Computed values

* clean (001) surface of monoclinic HfO2, ordered monolayer of the alcohol C4H10O (R-OH → RO* + H*, R = butyl, H* on a surface anion), 2.53 molecules/nm², 2 per cell: BEEF-vdW on rev-vdW-DF2 geometries (remark: this kind of calculation missed its lab check; such changes were mostly too negative) ΔWF upon coating (vacuum-level offset, band bending not included) -1.10 eV
* adsorbate-free α-Al2O3(0001), ordered monolayer of the phosphonic acid C4H11O3P (R-PO(OH)2 → RPO3H* + H*, R = butyl, H* on a surface anion), 2.56 molecules/nm², 1 per cell: rev-vdW-DF2 (remark: this kind of calculation missed its lab check; such changes were mostly too negative; protons moved, so the layer isn't quite the equation's product; includes a rearrangement of the surface) ΔWF upon coating (vacuum-level offset, band bending not included) -0.46 eV